| formula | symmetry | case | method | remark | result |
|---|---|---|---|---|---|
| amorphous In-Ga-Zn oxide (In:Ga:Zn = 1:1:2) | - | In atom (bonded to 5 O; 3.88 Å from the defect) at an O vacancy holding one H (charge -1; as H on metal; the missing O was bonded to 1 In, 1 Ga and 1 Zn; nearest metals Ga at 1.7 Å, In at 2.2 Å, Zn at 2.4 Å, Zn at 3.1 Å and Zn at 3.2 Å) | r²SCAN | not checked against measurements; a learned potential made the glass; it may ionize in a larger cell; metals trap two of the electrons, and in HSE06 such forms are almost never as stable as charge +1; without the cell's charged background, about 0.2 eV higher per unit of positive charge; with the core hole its sign may differ | initial-state In 1s binding-energy shift (relative to its element's mean in the defect-free film) 0.26 eV; initial-state In 1s binding-energy shift (relative to the same atom without the defect) 0.16 eV |
| oxygen interstitial defect in a-In-Zn-O, In/Zn = 1/1 | - | at a site where it rests at charge 0 as a peroxide ion, with O bonded to In at 2.19 Å, In at 2.23 Å, In at 2.30 Å, and O bonded to Zn at 1.99 Å, In at 2.27 Å | r²SCAN | a learned potential made the glass; not checked against measurements, and a related check on crystals missed; a single hole may be bound too weakly; one site in one model; includes a lasting rearrangement of the glass | effective correlation energy U 0.01 eV |
| Co | Fm-3m | ledge along [011] on the (100)-oriented surface, vicinal model: unreconstructed (7 -1 1), single-height steps, terrace width = 8.6 Å | RPBE on rescaled PBEsol geometries | such dipoles came out smaller than the few measured ones | step dipole moment per period (positive if it lowers the work function) 0.043 D |
| Ga2O3 with an amorphous structure | - | Ga atom (bonded to 4 O; 3.69 Å from the defect) at interstitial H (charge +1; as a hydroxyl; nearest metals Ga at 2.5 Å, Ga at 2.5 Å, Ga at 2.8 Å, Ga at 2.9 Å and Ga at 3.2 Å) | r²SCAN | such values missed their lab check; a learned potential made the glass; includes a lasting rearrangement of the glass | quadrupole coupling C_Q of ⁷¹Ga 18.5 MHz; field-gradient asymmetry η 0.76 |
| N vacancy near the interface of Al0.5Ga0.5N strained in-plane to the GaN(0001) lattice | - | interface 2 (N-polar (000-1) GaN vs Al0.5Ga0.5N), 4.1 Å into Al0.5Ga0.5N, NN: 2 Al + 2 Ga | HSE06 | one site in one model; a metastable level; this method missed its lab check | transition level above valence band of Al0.5Ga0.5N (+2/+1) 0.76 eV; transition level below conduction band of Al0.5Ga0.5N (+2/+1) 3.39 eV |
| Ir(111) (clean surface) | - | ordered monolayer of the thiol C11H25NS (R-SH → RS* + ½ H2, R = 11-aminoundecyl), packing density 5.24 molecules/nm², 1 per supercell | r2SCAN+rVV10 on rev-vdW-DF2 geometries | not checked against measurements | work function of the uncoated surface 5.64 eV |
| the reaction CH3CH2I* → CH3CHI* + H* on Mo(110) precovered with 2.3 (EtCp) per nm² | - | 1.75 nm² cell | rev-vdW-DF2 | this method missed its lab check on clean surfaces' barriers; any barrier to entering the layer is left out; a reactant or product has no intact minimum; further bonds break past the saddle | energy of the transition state relative to the gas-phase reactant 0.26 eV |
| (100) surface of LiF | - | ligand transfer F* + Ti(NMe2)4 → NMe2* + TiF(NMe2)3, which hands NMe2 to a top Li atom (originally bonded to 5 F), A = 1.18 nm² per surface cell | RPBE//r2SCAN+rVV10 | r2SCAN+rVV10 missed its lab check on barriers; a higher saddle may lie on the way; a lower path may exist; crowded by its periodic images; the saddle may be that of another motion | activation barrier (from the adsorbed state) 2.49 eV; transition-state energy (relative to the separated reactants) 3.29 eV; reverse barrier (from an intermediate) 0.08 eV |